We ran ωB97M(2)//PBE0-D3(BJ) on the gas-phase reaction Hf(NMe2)3(NEt2) → Hf(NHEt)(NMe2)3 + C2H4 (remark: not checked against measurements) and found that its enthalpy of activation at 298 K (one step) is 275.2 kJ mol⁻¹.
We ran r²SCAN-D4//ωB97M-V on the gas-phase reaction SiI(CH3)3 → Si(CH2)(CH3)2 + HI (remark: the same calculation in ωB97M-V missed its lab check on main-group barriers; the saddle lies below the separated products) and found that its activation enthalpy at 298 K (one step) is 271.6 kJ mol⁻¹.
We ran PW6B95-D3(BJ)//ωB97X-D3(BJ) on the gas-phase ligand exchange SiCl4 + Al(N(CH3)2)3 → SiCl3N(CH3)2 + Al(N(CH3)2)2Cl (remark: not checked against measurements) and found that its singlet TS enthalpy relative to isolated reactants (T = 298 K) is 3.8 kJ mol⁻¹.
When MoF6 + HCOOH → Mo(HCOO)F5 + HF (gas-phase protonolysis) is calculated with PW6B95-D3(BJ)//ωB97X-D3(BJ) (ωB97X-V for some structures) (remark: the same calculation in ωB97M-V missed its lab check on activation energies), the singlet TS enthalpy relative to isolated reactants (T = 298 K) is 38.9 kJ mol⁻¹.
When the gas-phase reaction Al(iPr)3 + HF → Al(iPr)2F + C3H8 is calculated with ωB97M-V//PBE0-D3(BJ) (remark: not checked against measurements; the reactants first form a complex; the barrier from the reactants' complex may be much higher), the one-step enthalpic barrier at 298 K, measured from the isolated reactants is -29.8 kJ mol⁻¹, the Gibbs free energy of activation at 298 K and 1 bar (one step, relative to separated reactants) is 18 kJ mol⁻¹, the Gibbs free energy of activation at 500 K and 1 bar (one step, relative to separated reactants) is 49 kJ mol⁻¹ and the Gibbs free energy of activation at 700 K and 1 bar (one step, relative to separated reactants) is 81 kJ mol⁻¹.
We ran PBE0-D3(BJ) on the gas-phase reaction Ru(dmap)3 + H2O → Ru(OH)(dmap)2 + Hdmap (dmap: 1-dimethylamino-2-propoxo) (remark: not checked against measurements; the saddle lies below the separated products; the reactants first form a complex; the barrier from the reactants' complex may be much higher) and found that its one-step enthalpic barrier at 298 K, measured from the isolated reactants is -22.6 kJ mol⁻¹ and its ΔS^‡ of the elementary step at 298 K and 1 bar, vs. separated reactants is -146 J/(mol K).
When the vapor-phase ligand metathesis of BCl3 with Zn(C2H5)2 giving BCl2CH2CH3 and Zn(C2H5)Cl is calculated with CCSD(T)//ωB97X-D3(BJ) (remark: not checked against measurements; its basis overbinds saddles with such heavy atoms, so the barrier is probably too low), the singlet TS enthalpy relative to isolated reactants (T = 298 K) is 12.6 kJ mol⁻¹.
We ran PW6B95-D3(BJ)//ωB97X-D3(BJ) on the gas-phase reaction SiCl(CH3)3 + cyclo[CH2SiH2CH2SiH2] → Si(CH3)3(CH2SiH2CH2SiH2Cl) (second reactant: a molecular model of a carbosilane ring of two Si; surface modeled: a low-k organosilicate) (remark: not checked against measurements; another of the model's groups binds in the highest saddle, which may lie too low) and found that its singlet TS enthalpy relative to isolated reactants (T = 298 K) is 182.5 kJ mol⁻¹.